{"compound": "SmPd6In", "space_group": "I4/mmm", "method": "PBEsol", "density [g/cm3]": 11.43, "density of states at the Fermi level [per eV per atom]": 0.34}
{"compound": "AgSbO3", "space_group": "C2/m", "method": "r2SCAN", "density [g/cm3]": 6.52, "cohesion energy [eV/atom]": 3.93}
{"compound": "Th2N2Se", "space_group": "P-3m1", "experiment": "density = 9.43 g/cm³ (Ce2O2S type, X-ray density, X-ray diffraction)", "method": "r2SCAN", "density [g/cm3]": 9.32, "formation energy with respect to competing phases [meV/atom]": -305, "cohesion energy [eV/atom]": 7.00}
{"compound": "KLiBeO2", "space_group": "Pbcm", "method": "r2SCAN+rVV10", "density [g/cm3]": 2.22, "cohesion energy [eV/atom]": 4.61}